First-principles data

gaseous Sn(hmds)(OH)⁻, doublet, anion of: (bis(trimethylsilyl)amido)(hydroxo)tin by ωB97X-D3(BJ) → Hirshfeld charge on the Sn atom 0.00 e, Hirshfeld charge on the bis(trimethylsilyl)amido ligand -0.65 e, Hirshfeld charge on the hydroxo ligand -0.34 e, Hirshfeld spin population on the Sn atom 0.77, Hirshfeld spin population on the bis(trimethylsilyl)amido ligand 0.18, Hirshfeld spin population on the hydroxo ligand 0.05
near-interface Zn_Al in an a-Al<sub>2</sub>O<sub>3</sub>/a-InGa<sub>3</sub>Zn<sub>2</sub>O<sub>8</sub> stack, 5.2 Å into the amorphous Al2O3 from interface 1, at a site bonded to 6 O by hybrid DFT (HSE06) (remark: one site in one model; shallow levels aren't counted) → stable charge with the Fermi level at the VBM of amorphous InGa3Zn2O8 0.00 e, stable charge with the Fermi level at the CBM of amorphous InGa3Zn2O8 -1 e
amorphous SiO2 with 4.1 OH per nm², band of the symmetric N-C stretch of CH3 bonded to N (one mode per cell) at the reacting site after the step O-H* + O-Hf(C5H5)(NMe2)2* → (O)2Hf(C5H5)(NMe2)* + HNMe2 (earlier: HfCp(NMe2)3 binds at O-H and loses NMe2 as HNMe2), 1.5 nm² cell by r2SCAN+rVV10 (remark: not checked against measurements; one small patch, and a learned potential made the glass; the product may have lower forms) → infrared intensity (per cell, field normal to the surface) 23 km/mol
amorphous InGaZnO4 with 6.9 OH per nm², band of the O-H stretch of weakly hydrogen-bonded OH bonded to Ga and W (one mode per cell) at the reacting site after the step O-H* + WF6 → O-WF5* + HF, 1.2 nm² cell by r2SCAN+rVV10 (remark: such values missed their lab check in r2SCAN+rVV10; one small patch, and a learned potential made the glass; the product may have lower forms; rough for a hydrogen-bonded group) → anharmonic wavenumber (Morse estimate) 3447 cm-1
Mg_1 on monolayer MoSe<sub>2</sub> by transition-state theory on r2SCAN+rVV10 (remark: this method missed its lab check on barriers) → rate per path of hopping in the easiest direction (25 °C) 1.1e+11 s⁻¹
diamond cubic Si, F substitutional, charge +1, F relaxed off the site by PBEsol (partly with r2SCAN force constants) + T-matrix (remark: not checked against measurements; from a small supercell, whose images affect the defect strongly; rough, as an atom is too loosely held to be harmonic) → lowest resonant phonon-scattering frequency (sharp or broad, from the scattering phase shifts) 1.4 THz
wurtzite GaN (P63mc), Al on Ga's site next to interstitial N, charge +3, C3v symmetry, local vibrational mode: the highest of 6, mainly a stretch of N-N by DFT (r2SCAN) → share of the mode's kinetic energy (on the defect's N) 0.51, share of the mode's kinetic energy (on an N 1.12 Å from the defect's N) 0.49, angle of the motion from the c axis (for the defect's N) 0 degrees
aqueous cleavage of the Si-Si bond of Si(OH)F-Si on an edge of a ten-atom silicon cage capped with H, as on a (100) face (a cluster model of silicon), by HF<sub>2</sub>⁻ with NH<sub>4</sub>⁺, 3 further explicit waters, etchant at 1 mol/L, its parts already together, associative path by PBE0-D3(BJ)/SMD//B3LYP-D4 (remark: this method missed its lab check) → Gibbs energy barrier at 25 °C (largest rise from the reactants or any minimum reached first) 47.1 kJ/mol, log10 of the Eyring rate per bond in s⁻¹ (25 °C, 1 mol/L of preassociated etchant) 4.5
RuSi (Pm-3m, #221), one added atom of niobium, having taken the site of one Si, which it pushed off by DFT (r2SCAN) → magnetic moment of Nb 0 μB, relaxation volume 32.6 Å³, shortest Nb-Si distance 2.57 Å, shortest Nb-Ru distance 2.65 Å
reaction SiH<sub>2</sub>Cl<sub>2</sub>* → SiHCl<sub>2</sub>* + H* on Si-terminated TaSi<sub>2</sub>(10-12) precovered with 3.9 N(CH<sub>3</sub>)<sub>2</sub> per nm², 1.53 nm² cell by r2SCAN+rVV10//rev-vdW-DF2 (remark: the same calculation in rev-vdW-DF2 missed its lab check on clean surfaces' barriers; the layer rearranges into a higher form than its reference, and a lower one may exist; getting through the layer probably has a higher barrier; it binds differently on the clean surface) → energy of the transition state less that on the clean surface, both relative to the gas 0.70 eV
diamond-cubic Ge (Fd-3m, #227), defect pair of an Al substitutional and Li in an interstitial position, at the measured lattice, charge 0, C3v symmetry by hybrid DFT (HSE06) → bond length Li-Al (at the defect, 64-site cell, one k-point) 2.519 Å, mean distance from Al to 4 Ge neighbours (for the defect's Al, 64-site cell, one k-point) 2.466 Å
a-InGaO (In:Ga = 1:1), O atom (bonded to 3 In and 1 Ga; 3.77 Å from the defect) at an O vacancy holding one H (charge -1; as H on metal; the missing O was bonded to 1 In and 2 Ga; nearest metals Ga at 1.6 Å, Ga at 1.6 Å, In at 2.3 Å, In at 3.4 Å and Ga at 3.6 Å) by LAK on r2SCAN geometries (remark: such values missed their lab check; a learned potential made the glass; metals trap two of the electrons, and in HSE06 such forms are almost never as stable as charge +1) → quadrupole coupling C_Q of ¹⁷O -2.09 MHz
monoclinic HfO2 (P21/c), Al on Hf's site next to Ta on Hf's site, in its lowest form at each charge by hybrid DFT (HSE06) (remark: not checked against measurements) → lowest principal value of the elastic dipole (positive if it expands the crystal) (charge 0) -19.1 eV, middle principal value of the elastic dipole (positive if it expands the crystal) (charge 0) -12.0 eV, highest principal value of the elastic dipole (positive if it expands the crystal) (charge 0) -6.6 eV
4H-SiC (P6<sub>3</sub>mc, #186), defect pair of S substituting for C and a C-site vacancy, 4H polytype, charge +1, spin 1/2, on the hexagonal site of C and the quasi-cubic site of C, about Cs symmetry, nucleus: Si with 3 C at 1.88 to 1.91 Å, with the most spin, mean of 2 alike by DD-PBE0 on HSE06 geometries → net spin on the atom (in its Voronoi cell) 0.217 electrons
amorphous Ga<sub>2</sub>O<sub>3</sub> (a-Ga<sub>2</sub>O<sub>3</sub>), O atom (of a hydroxyl; neighbours Ga at 1.89 Å (which has 4 O), Ga at 1.92 Å (4 O); H at 0.973 Å; 0.97 Å from the defect) at interstitial H (charge +1; as a hydroxyl; nearest metals Ga at 2.4 Å, Ga at 2.5 Å, Ga at 2.7 Å, Ga at 3.0 Å and Ga at 3.5 Å) by HSE06 on r2SCAN geometries (remark: such values missed their lab check; a learned potential made the glass; includes a lasting rearrangement of the glass; the sign means little, as η is near 1) → quadrupole coupling C_Q of ¹⁷O 7.42 MHz, field-gradient asymmetry η 0.83
GaF<sub>3</sub>(01-12) slab at its fivefold-coordinated site, ligand transfer F* + AlCl(CH3)2 → CH3* + AlFCl(CH3), which hands CH3 to a top Ga atom (originally bonded to 5 F), 2.01 nm² cell by ωB97M-V//r2SCAN+rVV10 (remark: not checked against measurements) → energy of the most strongly bound state found (relative to the separated reactants) -3.16 eV, reaction energy (from the most strongly bound state found to the separated products) 2.74 eV
a-GaZnO (Ga:Zn = 5:1), Ga atom (bonded to 4 O; 2.76 Å from the defect) at an O vacancy (charge +2; the missing O was bonded to 3 Ga; nearest metals Ga at 2.2 Å, Ga at 2.4 Å, Ga at 2.5 Å, Ga at 2.5 Å and Ga at 2.8 Å) by LAK on r2SCAN geometries (remark: such values missed their lab check; a learned potential made the glass; includes a lasting rearrangement of the glass) → quadrupole coupling C_Q of ⁷¹Ga 18.5 MHz
aqueous-phase Si–N bond cleavage of Si(OSiH<sub>3</sub>)<sub>3</sub>–NHSiH<sub>3</sub> (silicon oxynitride cluster) by HF<sub>2</sub>⁻ in the presence of NH<sub>4</sub>⁺, 3 further explicit waters, etchant at 1 mol/L, its parts already together, associative path by ωB97M-V/SMD//B3LYP-D4 (remark: this method missed its lab check) → electronic energy of the reactant complex relative to the separated reactants -32.5 kJ/mol, electronic energy of the first transition state relative to the separated reactants (Si-F forms and H transfer) -26.9 kJ/mol, electronic energy of the first intermediate relative to the separated reactants (adduct) -43.4 kJ/mol, electronic energy of the second transition state relative to the separated reactants (H transfer) -30.2 kJ/mol, electronic energy of the second intermediate relative to the separated reactants (adduct) -76.9 kJ/mol, electronic energy of the third transition state relative to the separated reactants (Si-N breaks) -45.0 kJ/mol
HfO<sub>2</sub>/SiO<sub>2</sub> on strained Si<sub>0.75</sub>Ge<sub>0.25</sub>(001) lattice-matched in plane to Si, Si atom (bonded to 1 O at 1.64 Å, 1 S at 2.03 Å and 2 Ge at 2.43 to 2.44 Å; bonded to the added S; at the Si0.75Ge0.25/SiO2 interface at the channel's lower face) at a Si dangling bond (backed by two Ge and one O) with added S (charge -1; 0.9 Å into the amorphous SiO2 from the Si0.75Ge0.25/SiO2 interface at the channel's lower face) in a stack by HSE06 ΔSCF (remark: atoms' shifts narrowly missed their lab check; one small model of the interface; the alloy is an ordered stand-in; the frozen core made Si's shifts 12% too large in test molecules) → core-level Si 2p binding-energy shift (relative to the same atom without the defect) -0.35 eV
TiSi (Pnma, #62), K substituting for Ti, rich limits set by the pure elements or spontaneous vacancies, ignoring other compounds by DFT (r2SCAN) (remark: not checked against measurements) → solution energy (Ti-rich, K from bulk K) 6.22 eV, solution energy (Si-rich, K from bulk K) 4.61 eV
rutile GeO<sub>2</sub> (P4<sub>2</sub>/mnm, #136), Os substituting for Ge, charge 0, spin 1, about D2h symmetry, nucleus: Os with 6 O at 1.95 to 1.97 Å, part of the defect and with the most spin by PBEsol on HSE06 geometries → net spin on the atom (in its Voronoi cell) 1.298 electrons
low-k OSG hydrolysis in water with NH<sub>3</sub> assisting (cluster Si(CH<sub>3</sub>)<sub>2</sub>(OH)-OSi(OH)<sub>3</sub>, Si-O bond broken), 3 further explicit waters, etchant at 1 mol/L, associative path by ωB97M-V/C-PCM//B3LYP-D4 (remark: this method missed its lab check; in ωB97M-V/SMD it lies below a neighboring minimum, so is no barrier from that side) → Gibbs energy of the first transition state relative to the separated reactants (Si-O forms and H transfer, 25 °C) 67.9 kJ/mol
hexagonal La2O3 (P-3m1), Fe on La's site, charge +1, spin 3, about Cs symmetry, nucleus: La with 7 O at 2.33 to 2.71 Å, 3.38 Å from the atom with the most spin by r2SCAN on HSE06 geometries (remark: hardly checked against measurements for such a metal; the isotropic part lacks core polarization) → isotropic ¹³⁹La hyperfine coupling a 5.24 MHz, axial ¹³⁹La hyperfine coupling b (A∥ = a + 2b) 0.65 MHz
amorphous mixed oxide of indium, gallium and zinc in the atomic proportions 3:1:2, Ga atom (with a share of the trapped electrons; neighbours O at 1.87, 1.88 and 1.91 Å; nearest metal In at 2.73 Å; 2.6 Å from the defect) at interstitial H (charge -1; as a hydroxyl; nearest metals Ga at 2.6 Å, In at 2.7 Å, In at 2.7 Å, Zn at 2.8 Å and Zn at 2.8 Å) by DFT (r2SCAN) (remark: not checked against measurements; a learned potential made the glass; metals trap two of the electrons, and in HSE06 such forms are almost never as stable as charge +1; includes a lasting rearrangement of the glass; without the cell's charged background, about 0.2 eV higher per unit of positive charge; with the core hole its sign may differ) → initial-state Ga 1s binding-energy shift (relative to its element's mean in the defect-free film) 0.33 eV, initial-state Ga 1s binding-energy shift (relative to the same atom without the defect) 0.05 eV
one rhodium atom incorporated on the cobalt sublattice of CoSi at 0.9 Å below the Co/Si-terminated (100) face by RPBE on rescaled rev-vdW-DF2 geometries (remark: the same calculation in rev-vdW-DF2 missed its lab check on pure metals; the clean slab may be magnetic) → substitution energy (Rh taken from solid Rh, Co returned to ferromagnetic solid Co) -0.52 eV
CH3OH adsorbed on Rh(211) precovered with 1.7 (MeCp) per nm², 1.78 nm² cell by r2SCAN+rVV10//rev-vdW-DF2 (remark: the same calculation in rev-vdW-DF2 missed its lab check on clean surfaces; the layer has a lower arrangement that the search missed; the slab's lower magnetic state isn't used) → adsorption energy (negative if bound) -0.95 eV
non-crystalline SrTiO<sub>3</sub>, reaction Sr-O + NH3 → Sr-NH2 + H-O of one molecule with one Sr-O bond, at one 2.5 Å bond picked as typical, with the attacked Sr bonded to 8 O, and the leaving O to 1 Ti and 4 Sr at angles of 87°, 95°, 104° and 105° to the bond by r2SCAN+rVV10 (remark: barely checked against measurements; a learned potential made the glass; other bonds change too; probably about 0.2 eV too low, to judge by coupled cluster on molecules; the search is unsure in glasses with a metal; the attacked bond doesn't fully break) → transition-state energy (relative to the free gas and the empty glass) 1.73 eV
gaseous AsHBr2, name: dibromoarsine by binary-encounter-Bethe (BEB) theory on G0W0 levels//ωB97X-D3(BJ) (remark: this method missed its lab check) → peak total electron-impact ionization cross section 13.1 Å²
adsorbed HCN on Al-terminated Ni<sub>2</sub>Al<sub>3</sub>(10-11) by r2SCAN+rVV10//rev-vdW-DF2 (remark: the same calculation in rev-vdW-DF2 missed its lab check) → adsorption energy (negative if bound) -2.66 eV, formation energy (against CH4(g), NH3(g) and H2(g)) 0.92 eV
AlMo<sub>3</sub> (Pm-3n, #223), vacancy-mediated Ca diffusion, on Mo's site, paired with a vacancy of Mo, rich limits set by the pure elements or spontaneous vacancies, ignoring other compounds by optB86b-vdW on r2SCAN geometries (remark: the same calculation in r2SCAN missed its lab check; an upper bound; diffusion in real samples may be far faster) → activation energy of diffusion with equilibrium vacancies (Mo-rich) 5.80 eV, activation energy of diffusion with equilibrium vacancies (Al-rich) 5.50 eV
gaseous NiCl2(thf), name: dichloro(tetrahydrofuran)nickel by G0W0@ωB97X-D3(BJ)//ωB97X-D3(BJ) (remark: not checked against measurements) → binding energy of occupied level 25 (counted from the highest, with levels of like energy grouped) 15.3 eV, binding energy of occupied level 26 (counted from the highest, with levels of like energy grouped) 15.3 eV, binding energy of occupied level 27 (counted from the highest, with levels of like energy grouped) 15.3 eV, binding energy of occupied level 28 (counted from the highest, with levels of like energy grouped) 15.4 eV, binding energy of occupied level 29 (counted from the highest, with levels of like energy grouped) 16.0 eV, binding energy of occupied level 30 (counted from the highest, with levels of like energy grouped) 16.1 eV
aqueous WO<sub>2</sub>(OH)-OWO<sub>2</sub>OH + H<sub>3</sub>PO<sub>4</sub> reaction (W–O cleavage, WO<sub>3</sub> cluster model), 2 further explicit waters, etchant at 1 mol/L, a path on which the metal first binds the new group by LC-ωPBE-D3(BJ)/SMD//B3LYP-D4 (remark: this method missed its lab check; the metal has fewer neighbors than in many solids, so may react far more easily than its film; the metal may hold too few waters; ωB97M-V's barriers on metals are below measured ones; forms with a further bridge, which can be much lower, were left out) → Gibbs energy barrier at 25 °C (largest rise from the reactants or any minimum reached first, even off the path) 36.4 kJ/mol, log10 of the Eyring rate per bond in s⁻¹ (25 °C, 1 mol/L of etchant) 6.4